First-principles data

a-Si₂N₂O slab carrying 1.7 NH₂, 3.4 OH and 3.4 NH per nm² of surface, etch step (*NH)2(*O)SiF + HF(g) + HF(g) → (*NH)(*O)SiF2 + *NH2 + HF(g) (HF breaking the Si-N back bond, with a second HF as the proton's relay), reactant geometry at the Si center: r(Si-F) = 1.59 Å, r(Si-O) = 1.64 Å, r(Si-N) = 1.69, 1.71 Å, the 1.71 Å bond dissociates, in-plane cell area 1.18 nm² | HSE06-D3(BJ)//r2SCAN+rVV10 (remark: r2SCAN+rVV10 missed its lab check on barriers; a higher saddle may lie on the way; a proton is already shared or passed in the adsorbed state; its edge-sharing tetrahedra may be unusually reactive; one patch of a glass that a learned potential made; one site of one small amorphous model; the saddle covers only a later part of the step; the saddle covers only part of the step; the surface is metastable, as it has a lower form) | activation barrier relative to the adsorbed reactants 0.90 eV
transition state of the gas-phase silylation MoCp2Cl2 + SiH4 → Mo(SiH3)CpCl2 + CpH, reaction path with spin multiplicity 1 | ωB97X-D3(BJ) | Mo···C separation in the bond undergoing cleavage 2.34 Å | MBO of the breaking Mo–C bond 0.89 | H···Si separation in the bond undergoing cleavage 2.34 Å | MBO of the breaking H–Si bond 0.04 | forming Mo–Si bond length 2.52 Å | Mayer bond order (MBO) of the Mo–Si bond being formed 0.89
0.25 ML O(fcc)/Ir(111)-(2×2), Cl atom (bonded to W, and to Ir of the surface; Cl-W 2.58 Å, Cl-surface Ir 2.40 Å) of intact adsorbed WOCl4, adsorption density 0.98 nm⁻² | RPBE ΔSCF on r2SCAN+rVV10 geometries (remark: not checked against measurements; partly dissociated, with a bond stretched by over 18%; at best metastable, as a reacted form is lower; a bond of the surface opens) | Cl 2p3/2 binding energy shift relative to Cl bonded to W in gas-phase WOCl₄ (work function of the adsorbate-free surface added) -2.35 eV
tetragonal ZrO₂ in P42/nmc with non-compensating O vacancies at 1.56% of the O sites, clamping: polar-phase (111) plane at +2% biaxial strain, orientation: lowest in energy for this phase, cell: Zr₃₂O₆₃ | DFT (LDA) (remark: not checked against measurements) | calculated energy gap (counting any defect levels) 1.18 eV
HfO2 in Pca21, S migration by the vacancy mechanism, path: the lowest for long-range travel along one line, on O's site, paired with a vacancy of O, charge 0 | DFT (r2SCAN) (remark: a rival form or path lies close; not checked against measurements) | migration energy Em at ΔV/V0 = +1.5% (hydrostatic) 2.587 eV | migration barrier Em (ε_biaxial = -2%, (001) plane) 3.016 eV | migration barrier Em (ε_biaxial = +2%, (001) plane) 2.593 eV | activation energy for migration with uniaxial stress along [100] giving -1% strain 2.836 eV | activation energy for migration with uniaxial stress along [100] giving +1% strain 2.817 eV
O vacancy near the polar 4H-SiC/SiO₂ interfaces (model 3), 0.8 Å into a-SiO₂ from interface 1 (a-SiO₂ on Si-face (0001) 4H-SiC), 2 Si neighbors | hybrid DFT (HSE06) (remark: one site in one model) | net magnetic moment (spin only) in charge state 0 0.00 Bohr magnetons | R_min(Si-Si) across the vacancy (charge 0) 2.36 Å
zinc-blende indium monophosphide in No. 216, Cd_In–Cd_In, charge -1, spin 1/2, about C2v symmetry, nucleus: In with 4 P at 2.55 to 2.56 Å, 10.54 Å from the atom with the most spin, mean of 2 alike | r2SCAN on HSE06 geometries (remark: probably depends on the cell's size) | atomic spin population (Voronoi partitioning) 0.002 electrons
amorphous Na₂Si₂O₅ network, one Ar atom, at one cell's bottleneck, in a ring of 2 Na, 4 Si and 6 O atoms, centred 2.14 Å from the nearest atom of the undisturbed glass, closest contact Ar to O 2.58 Å, at the transition state | r2SCAN+rVV10 (remark: a learned potential made the glass) | highest harmonic frequency of the guest (host atoms fixed) 270 1/cm | 2nd highest harmonic vibrational wavenumber of the guest in the rigid glass 160 1/cm
the reaction Cu(CH3C(O)CHC(CH2)O)(P(CH3)3)* → Cu(P(CH3)3)* + CH3C(O)CHC(CH2)O* on Al/Cu-terminated θ-CuAl2(101) | rev-vdW-DF2 (remark: this method puts whole depositions too far uphill) | ΔE of reaction with adsorbates at infinite separation -0.83 eV
Si-substituted GaAlAs₂ (P-4m2, 12.5% of the Ga sublattice, dopant concentration 1.4×10²¹ cm⁻³), atomically ordered alloy, neutral dopants on a regular lattice, r2SCAN cell of the dopant-free crystal | DFT (r2SCAN) (remark: not checked against measurements; rough, as the carriers share unlike valleys) | average relative lattice constant change expected on relaxing the supercell -0.038 % | Δc/c upon cell relaxation -0.057 % | eigenstrain perpendicular to the c axis -0.029 % | relative change in lattice parameter per unit dopant concentration -0.28 Å3 | calculated lattice-strain component of ΔEg upon doping 0.004 eV
(CH₃)₂NNH₂* → N(CH₃)₂* + NH₂* on CH₃-precovered Ru(0001) (5.9 CH₃/nm²), in-plane cell area 1.02 nm² | rev-vdW-DF2 (remark: this method missed its lab check on clean surfaces' barriers; any barrier to entering the layer is left out) | TS energy vs. gas-phase reactant -0.45 eV
a-SiO₂ terminated by OH at an areal density of 4.1 nm⁻², band of the skeletal bend at N bonded to two C and Hf (mixed with the skeletal bend at Hf bonded to two N and two O; one mode per cell) at the reacting site before the step O-H* + (O)2Hf(NEtMe)2* → (O)3Hf(NEtMe)* + HNEtMe (earlier: Hf(NEtMe)4 binds at O-H and loses NEtMe as HNEtMe, then the grafted group loses NEtMe as HNEtMe to another O-H), in-plane cell area of 1.5 nm² | r2SCAN+rVV10 (remark: such values missed their lab check in r2SCAN+rVV10; one small patch, and a learned potential made the glass) | ω_harm 445 1/cm | harmonic wavenumber after deuteration (H → D) 399 1/cm
YF₃(010) surface, reaction Y* + 3 F* + 3 HBr(g) → Y vacancy + YBr3(g) + 3 HF(g) at a top Y atom (originally bonded to 8 F), surface area of 1.66 nm² per cell | RPBE//r2SCAN+rVV10 (remark: r2SCAN+rVV10 missed its lab check on which materials etch) | overall reaction energy, normalized per atom removed 3.68 eV
interstitial O near the interface of amorphous Al2O3 on amorphous InGaZnO4, 6.0 Å into the amorphous InGaZnO4 from interface 2, bonded to 2 O at charge +2, bonded to 1 Ga + 3 In + 1 Zn at charge -2 | hybrid DFT (HSE06) (remark: one site in one model; a metastable level; includes a wider rearrangement of the stack; not converged with the cell's size; this method missed its lab check) | thermodynamic transition level ε(-1/-2) relative to the valence band maximum of amorphous Al₂O₃ 1.19 eV | CTL (-1/-2) depth below the a-Al₂O₃ CBM 4.25 eV
clean (0001) face of hexagonal-phase La₂O₃, reaction La(CH3COO)* + CH3COOH(g) → La(CH3COO)2* + H* (on O) at a top La atom (originally bonded to 6 O), surface area of 1.20 nm² per cell | ωB97M-V//r2SCAN+rVV10 (remark: not checked against measurements) | reaction energy of ligand uptake -2.30 eV
protolytic cleavage of a ligand from Al(CH₃)₂Cl by (CH₃)₂NNH₂ yielding Al(CH₃N(CH₃)NH)(CH₃)Cl and CH₄ in the gas phase | ωB97X-D3(BJ) | reaction entropy ΔSr (298 K, 1 bar) -47.6 J/(mol K) | change in zero-point energy on reaction -1.5 kJ mol⁻¹
H interstitial in amorphous Ga-Zn-O (Ga:Zn = 5:1), 174-atom supercell, sample 2 | r2SCAN + transition-state theory (remark: a learned potential made the glass; not checked against measurements) | ratio of proton to deuteron diffusivity at 100 °C 2.5 | ratio of proton to deuteron diffusivity at 200 °C 1.8 | ratio of proton to deuteron diffusivity at 300 °C 1.5 | ratio of proton to deuteron diffusivity at 400 °C 1.4
bixbyite In2O3 in Ia-3, Ge on In's site next to Mg on In's site, charge 0, on the In site with 6 O at 2.18 Å and the In site with 6 O at 2.13 to 2.23 Å, atom: Ge with 6 O at 1.91 to 2.00 Å, part of the defect | HSE06 ΔSCF on r2SCAN geometries (remark: such values missed their lab check) | Ge 2p core-level shift with respect to Ge_In in the +1 charge state -0.47 eV
gas-phase ligand-exchange reaction Pt(acac)2 + SiH₂Cl₂ → PtH(acac) + SiHCl₂OC(CH₃)(CHC(CH₃)(O)), acac: acetylacetonate | ωB97X-D3(BJ) | reaction entropy ΔSr (298 K, 1 bar) 54.8 J/(mol K) | change in zero-point energy on reaction -5.3 kJ mol⁻¹
gas-phase dissociation YCl2(NEt2)⁺ → YCl2⁺ + NEt2 | ωB97M-V//ωB97X-D3(BJ) (remark: not checked against measurements) | reaction energy for dissociation at 0 K 2.82 eV
gaseous Te(NEt2)(OH), name: (diethylamido)(hydroxo)tellurium | binary-encounter-Bethe (BEB) theory on Hartree-Fock orbitals with an ωB97M-V threshold (remark: this method missed its lab check) | maximum of the total ionization cross section σ_ion(E) for electron collisions 19.1 Å²
activated complex through which Mo(CH₃)Cl₄ and Al(CH₃)₃ exchange ligands in the gas phase to form Mo(CH₃)₂Cl₃ and Al(CH₃)₂Cl, on the doublet potential energy surface, step 2 of 2 | ωB97X-D3(BJ) | interatomic distance R(Mo-Cl) for the bond cleaved during the reaction 3.38 Å | Mayer bond order (MBO) of the Mo–Cl bond cleaved during the reaction 0.12 | interatomic distance R(Al-C) for the bond cleaved during the reaction 2.76 Å | Mayer bond order (MBO) of the Al–C bond cleaved during the reaction 0.14 | Mo-C bond distance (bond that forms during the reaction) 2.14 Å | MBO of the Mo–C bond that forms in the reaction 1.04
Cu in Fm-3m, adsorbed atomic P on the (111) surface, unreconstructed, with the B step (close-packed, with a triangular microfacet), on the vicinal (332) surface with terraces 11.7 Å wide, one P per 7.6 Å of step, with P in the terrace's middle, in an hcp hollow, bonded to 3 Cu of the terrace | RPBE on rescaled PBEsol geometries (remark: not checked against measurements) | ΔE vs. lowest-energy terrace site 0.03 eV
InGaZnO₄ (indium gallium zinc oxide) in No. 10, Li_Zn–Sn_Ga, row-wise ordering of Ga and Zn, pseudo-C1 defect with charge q = +1 and electron spin S = 1/2 | DD-PBE0 on HSE06 geometries | spin population summed over all Ga atoms -0.02 electrons | spin population summed over all In atoms 0.00 electrons | spin population summed over all Li atoms 0.00 electrons | spin population summed over all O atoms 1.02 electrons | spin population summed over all Sn atoms 0.00 electrons | spin population summed over all Zn atoms 0.01 electrons
polar orthorhombic (Pca21) HfO₂ with Gd on 12.5% of the cation sites and F on 6.25% of the anion sites, unstressed, one Hf₂₈Gd₄O₆₀F₄ SQS, uniform polarization inversion, SA-type oxygen displacement across the cation planes, Pbcm structure on the path | HSE06 on r2SCAN+rVV10 geometries (remark: not checked against measurements) | ferroelectric switching barrier 176.8 meV per formula unit
one Br atom on free-standing graphene with a four-atom hole (one C and its three neighbours) whose 6 rim atoms each carry one H | r2SCAN+rVV10 (remark: the atom probably desorbs more easily than it passes) | ZPVE correction to the penetration barrier from the adsorption site 0.02 eV
TiSi₂ (titanium disilicide) in No. 63, Nᵢ center, p(NH₃) = p(H₂) = 1 bar, assuming no compound formation | RPBE on rescaled r2SCAN geometries (remark: not checked against measurements) | log10 of the nitrogen solubility (atoms per host atom) at 100 °C -26.2 | log10 of the nitrogen solubility (atoms per host atom) at 400 °C -14.2 | log10 of the nitrogen solubility (atoms per host atom) at 800 °C -8.5
HfZrO₄ (hafnium zirconate) in No. 7, C_O–La_Zr, polar orthorhombic phase, Hf and Zr in alternate (001) planes, charge 0, spin 1/2, on the O site with 1 Hf and 2 Zr at a mean 2.11 Å, about C1 symmetry, nucleus: Zr with 7 O at 2.00 to 2.45 Å and 1 C at 2.18 Å, 2.18 Å from the atom with the most spin | r2SCAN on HSE06 geometries (remark: the isotropic part lacks core polarization; in a test radical the isotropic part was over 25% off the all-electron value) | Zr-91 spin-dipolar hyperfine constant A_dip (A∥ = A_iso + 2A_dip) -4.44 MHz
amorphous GeSe₂ network, reaction Se-Se + H2S → Se-SH + H-Se of one molecule with one Se-Se bond, at one 2.36 Å bond picked as typical, with the attacked Se bonded to 1 Se and 1 Ge, and the leaving Se to 1 Ge and 1 Se at an angle of 98° to the bond, with the molecule beside it, before it reacts | r2SCAN+rVV10 (remark: a learned potential made the glass) | net Bader charge of the selenium atom under attack -0.26 e | Bader charge on the leaving Se atom -0.24 e | Bader charge q of the S from the incoming molecule 0.06 e | Bader charge on the transferred H atom -0.02 e
interphase-boundary diffusion of Zr along coincidence-matched Cu(111)/Ta-terminated WC-prototype TaN(0001), near-coincidence 4:3 cell, rotated through 30°, TaN layer under -0.6% and -0.6% in-plane strain | DFT (PBEsol) (remark: the same calculation in r2SCAN missed its lab check; an idealized interface) | Q along [1̄01] (formation + migration) 0.99 eV | Q along [12̄1] (formation + migration) 0.99 eV | activation energy in the easiest direction minus the bulk value -0.68 eV | activation energy in the easiest direction minus the bulk value, plus the segregation energy -0.87 eV
amorphous gallium zinc oxide with an atomic Ga:Zn ratio of 2:1, Ga atom (bonded to 4 O and 1 H; to 4 O without the defect; 1.62 Å from the defect) at an O vacancy holding one H (charge +1; as H on metal; the missing O was bonded to 2 Ga and 1 Zn; nearest metals Ga at 1.6 Å, Zn at 1.9 Å, Ga at 2.1 Å, Zn at 3.4 Å and Zn at 3.7 Å) | DFT (r2SCAN) (remark: such values missed their lab check; a learned potential made the glass) | ⁷¹Ga NMR quadrupolar coupling parameter C_Q -16.4 MHz | EFG tensor asymmetry 0.21
the gas-phase oxidative addition Mo(CO)5 + H2S → MoH(SH)(CO)5 | PW6B95-D3(BJ)//ωB97X-D3(BJ) (remark: the same calculation in ωB97M-V missed its lab check on activation energies) | 298 K activation enthalpy for the singlet channel measured from the separated-reactant asymptote 4.8 kJ mol⁻¹